DFT results

According to r²SCAN, a Zn atom (bonded to 4 O; to 5 O without the defect; 2.36 Å from the defect) at an O vacancy (charge +2; the missing O was bonded to 2 Ga and 3 Zn; nearest metals Zn at 2.1 Å, Ga at 2.2 Å, Zn at 2.4 Å, Zn at 2.4 Å and Ga at 2.8 Å) in amorphous InGaZnO4 with a low mass density of 5.53 g cm⁻³ (remark: such values missed their lab check; a learned potential made the glass; includes a lasting rearrangement of the glass) has a ⁶⁷Zn quadrupolar coupling constant C_Q of 15.5 MHz and a quadrupolar asymmetry parameter η_Q of 0.64.